{"formula": "YRh5SnP2", "sg": "P4/mmm", "case": "neutral N interstitial, 36-atom cell", "xc": "r2SCAN meta-GGA", "maximum atomic displacement in the host lattice [Å]": 0.377}
{"formula": "Tl3FeCl5", "sg": "Fmmm", "case": "neutral Tl vacancy (9-fold site), 36-atom cell", "xc": "MS1", "total spin magnetic moment of the cell [μB]": 17, "maximum spin magnetic moment on a single atom [μB]": 3.635}
{"formula": "RhZn7", "sg": "Fm-3m, #225", "case": "neutral Zn vacancy (next to 2 Rh and 10 Zn), 32 atoms/cell", "xc": "HISS", "DOS within ~0.4 eV of EF [states/eV per atom]": 0.284}
{"formula": "B11 AuTi", "sg": "P4/nmm, #129", "case": "substitutional Y impurity at the Ti site, 1 of 16 replaced", "xc": "DFT-LDA", "DOS within ~0.4 eV of EF [states/eV per atom]": 0.674}
{"formula": "SrMg3SnN4", "sg": "Cm", "case": "neutral N vacancy (site 3 of 4), 27-atom cell", "xc": "r2SCAN meta-GGA", "mean outward NN displacement Δr around the defect [Å]": 0.091, "maximum atomic displacement in the host lattice [Å]": 0.179}
{"formula": "Al2GaRhSc3Sn2", "sg": "Amm2, #38", "case": "(010) surface plane, 17.9 Å slab", "xc": "DFT (PBEsol)", "DOS within ~0.2 eV of EF [states/eV per atom]": 0.417}
{"formula": "CoCu3Ni", "sg": "Cm, #8", "xc": "PET-OMat-S (machine-learned potential)", "average volume per atom [Å³/atom]": 11.3}
{"formula": "CaAuP", "sg": "P63/mmc", "case": "Sb substituting for P, 1 in 8", "xc": "r2SCAN meta-GGA", "energy of substitution [eV]": 0.57}
{"formula": "In2Na2S6Si", "sg": "Cc, #9", "case": "substitutional B impurity at the Si site, 1 of 4 replaced", "xc": "HISS", "calculated widest gap in the density of states around EF [eV]": 2.275, "calculated energy separation between the highest filled and lowest empty states [eV]": 2.275, "total spin magnetic moment of the cell [μB]": 1, "maximum spin magnetic moment on a single atom [μB]": 0.280, "experimental value": "undoped In2Na2S6Si (monoclinic, Cc): band gap = 3.27 eV"}
{"formula": "V2MoO6", "sg": "P42/mnm", "case": "(101) surface, 8.1 Å film", "xc": "HISS", "calculated bandgap [eV]": 0.61}
{"formula": "Mg3O6W", "sg": "P2_1/c, #14", "xc": "DFT (PBEsol)", "calculated minimum vertical band gap [eV]": 3.250}
{"formula": "Cs2Fe2I7Te", "sg": "P1, #1", "case": "dopants on nearby sites", "xc": "TASK", "remark": "not the ground state", "total spin magnetic moment of the cell [μB]": 20, "maximum spin magnetic moment on a single atom [μB]": 3.855}
{"formula": "Mo2O6TiV", "sg": "R3, #146", "case": "substitutional Hf impurity at the Ti site, 1 of 4 replaced", "xc": "r2SCAN meta-GGA", "remark": "doubtful: the cells may differ in a second way, such as a distortion that only some of them made, so their differences needn't come from the stated change", "lattice parameter a [Å]": 5.036, "c [Å]": 14.91, "average of the 6 shortest interatomic distances from the doping site [Å]": 2.099, "ΔV_atom/V_atom [%]": 1.705}
{"formula": "F12NiV2", "sg": "P-1, #2", "xc": "HSE06 hybrid DFT", "remark": "doubtful", "conduction-band effective mass [m_e]": 7.18}
{"formula": "Na2O4PTl", "sg": "I-42m, #121", "case": "(100) surface plane, 8.4 Å slab", "xc": "HISS+SOC", "ionization potential (IP) [eV]": 6.97}
{"formula": "AsSn", "sg": "R3m, #160", "case": "2D sheet, 3L", "xc": "HSE06+D3(BJ)", "remark": "doubtful", "ionization potential (IP) [eV]": 4.94}